Relaxed structures from a DFT study of an ordered alloy with P on 1 of 16 Ge sites in Ge (Fd-3m); neutral Ge15P cell of symmetry F-43m, in shear on (111) along [11-2]

They can include metastable forms, forms that only their symmetry keeps from distorting, and reference structures, such as a clean host or a free molecule. Many lattices were held, and may come from another functional.

The crystal with its guest (Ge15P), relaxed in RPBE with its shear strain held at 21% and its other strains free:
{"group": "Cm", "cell": {"a": 13.648, "b": 8.287, "c": 9.047, "beta": 130.94}, "sites": [["Ge", "2a", 0.3806, 0.5, 0.6306], ["Ge", "2a", 0.3807, 0.5, 0.1307], ["Ge", "2a", 0.3812, 0, 0.6308], ["Ge", "2a", 0.3813, 0, 0.1324], ["Ge", "2a", 0.493, 0, 0.9927], ["Ge", "2a", 0.4947, 0.5, 0.4943], ["Ge", "2a", 0.4971, 0, 0.4968], ["Ge", "4b", 0.1288, 0.2462, 0.1291], ["Ge", "4b", 0.1289, 0.2486, 0.6293], ["Ge", "4b", 0.2459, 0.2474, 0.4984], ["Ge", "4b", 0.2459, 0.2473, 0.9929], ["P", "2a", 0.4925, 0.5, 0.9926]]}

The crystal with its guest (Ge15P), relaxed in RPBE with its shear strain held at 24.5% and its other strains free:
{"group": "Cm", "cell": {"a": 13.585, "b": 8.316, "c": 9.183, "beta": 132.05}, "sites": [["Ge", "2a", 0.3814, 0.5, 0.1303], ["Ge", "2a", 0.3815, 0.5, 0.6325], ["Ge", "2a", 0.3826, 0, 0.6325], ["Ge", "2a", 0.3826, 0, 0.1332], ["Ge", "2a", 0.4922, 0, 0.992], ["Ge", "2a", 0.4927, 0.5, 0.4922], ["Ge", "2a", 0.4962, 0, 0.4959], ["Ge", "4b", 0.1294, 0.2481, 0.6299], ["Ge", "4b", 0.1301, 0.2459, 0.1304], ["Ge", "4b", 0.245, 0.2473, 0.9919], ["Ge", "4b", 0.245, 0.2474, 0.4976], ["P", "2a", 0.4919, 0.5, 0.992]]}

The crystal with its guest (Ge15P), relaxed in RPBE with its shear strain held at 28% and its other strains free:
{"group": "Cm", "cell": {"a": 13.503, "b": 8.33, "c": 9.3, "beta": 133.21}, "sites": [["Ge", "2a", 0.3826, 0.5, 0.1301], ["Ge", "2a", 0.3827, 0.5, 0.6353], ["Ge", "2a", 0.3842, 0, 0.6348], ["Ge", "2a", 0.3844, 0, 0.1343], ["Ge", "2a", 0.4898, 0.5, 0.4894], ["Ge", "2a", 0.4914, 0, 0.9913], ["Ge", "2a", 0.495, 0, 0.4947], ["Ge", "4b", 0.13, 0.2474, 0.6304], ["Ge", "4b", 0.1317, 0.2456, 0.1318], ["Ge", "4b", 0.2438, 0.2474, 0.4963], ["Ge", "4b", 0.2438, 0.2473, 0.9909], ["P", "2a", 0.4913, 0.5, 0.9913]]}

The crystal with its guest (Ge15P), relaxed in RPBE with its shear strain held at 31.5% and its other strains free:
{"group": "Cm", "cell": {"a": 13.436, "b": 8.34, "c": 9.419, "beta": 134.4}, "sites": [["Ge", "2a", 0.3848, 0.5, 0.1307], ["Ge", "2a", 0.3848, 0.5, 0.6389], ["Ge", "2a", 0.3857, 0, 0.6366], ["Ge", "2a", 0.3858, 0, 0.1351], ["Ge", "2a", 0.4856, 0.5, 0.4855], ["Ge", "2a", 0.4905, 0, 0.9905], ["Ge", "2a", 0.494, 0, 0.494], ["Ge", "4b", 0.1306, 0.2464, 0.6307], ["Ge", "4b", 0.1334, 0.2454, 0.1334], ["Ge", "4b", 0.2426, 0.2477, 0.495], ["Ge", "4b", 0.2426, 0.2476, 0.99], ["P", "2a", 0.4906, 0.5, 0.9906]]}

The crystal with its guest (Ge15P), relaxed in RPBE with its shear strain held at 29.75% and its other strains free:
{"group": "Cm", "cell": {"a": 13.477, "b": 8.341, "c": 9.365, "beta": 133.79}, "sites": [["Ge", "2a", 0.3835, 0.5, 0.1302], ["Ge", "2a", 0.3837, 0.5, 0.6371], ["Ge", "2a", 0.3849, 0, 0.6358], ["Ge", "2a", 0.385, 0, 0.1346], ["Ge", "2a", 0.4878, 0.5, 0.4874], ["Ge", "2a", 0.4911, 0, 0.991], ["Ge", "2a", 0.4945, 0, 0.4943], ["Ge", "4b", 0.1302, 0.2469, 0.6305], ["Ge", "4b", 0.1326, 0.2455, 0.1326], ["Ge", "4b", 0.2432, 0.2475, 0.4957], ["Ge", "4b", 0.2433, 0.2474, 0.9905], ["P", "2a", 0.491, 0.5, 0.9911]]}

The crystal with its guest (Ge15P), relaxed in RPBE with its shear strain held at 38.5% and its other strains free:
{"group": "Cm", "cell": {"a": 13.317, "b": 8.37, "c": 9.184, "beta": 133.24}, "sites": [["Ge", "2a", 0.0002, 0, 0.5084], ["Ge", "2a", 0.0002, 0.5, 0.0139], ["Ge", "2a", 0.0008, 0.5, 0.5236], ["Ge", "2a", 0.243, 0, 0.3542], ["Ge", "2a", 0.2491, 0.5, 0.3585], ["Ge", "2a", 0.2503, 0, 0.8596], ["Ge", "2a", 0.257, 0.5, 0.8695], ["Ge", "4b", 0.2475, 0.2524, 0.5074], ["Ge", "4b", 0.2529, 0.2472, 0.0134], ["Ge", "4b", 0.4997, 0.2549, 0.8626], ["Ge", "4b", 0.4999, 0.2443, 0.3675], ["P", "2a", 0.4996, 0.5, 0.0104]]}

The crystal with its guest (Ge15P), relaxed in RPBE with its shear strain held at 30.63% and its other strains free:
{"group": "Cm", "cell": {"a": 13.47, "b": 8.347, "c": 9.401, "beta": 134.09}, "sites": [["Ge", "2a", 0.3841, 0.5, 0.1304], ["Ge", "2a", 0.3842, 0.5, 0.638], ["Ge", "2a", 0.3853, 0, 0.6362], ["Ge", "2a", 0.3853, 0, 0.1347], ["Ge", "2a", 0.4868, 0.5, 0.4866], ["Ge", "2a", 0.4908, 0, 0.9908], ["Ge", "2a", 0.4942, 0, 0.4941], ["Ge", "4b", 0.1303, 0.2467, 0.6305], ["Ge", "4b", 0.133, 0.2455, 0.133], ["Ge", "4b", 0.2429, 0.2476, 0.9902], ["Ge", "4b", 0.243, 0.2476, 0.4955], ["P", "2a", 0.4909, 0.5, 0.9909]]}

The crystal with its guest (Ge15P), relaxed in RPBE with its shear strain held at 35% and its other strains free:
{"group": "Cm", "cell": {"a": 13.398, "b": 8.378, "c": 9.397, "beta": 134.44}, "sites": [["Ge", "2a", 0, 0, 0.5065], ["Ge", "2a", 0.0001, 0.5, 0.0105], ["Ge", "2a", 0.0002, 0.5, 0.5184], ["Ge", "2a", 0.2448, 0, 0.3583], ["Ge", "2a", 0.249, 0.5, 0.3617], ["Ge", "2a", 0.2509, 0, 0.8634], ["Ge", "2a", 0.2553, 0.5, 0.8691], ["Ge", "4b", 0.2475, 0.2522, 0.506], ["Ge", "4b", 0.2525, 0.2476, 0.0112], ["Ge", "4b", 0.4999, 0.255, 0.8651], ["Ge", "4b", 0.5, 0.2454, 0.3687], ["P", "2a", 0.4998, 0.5, 0.0102]]}
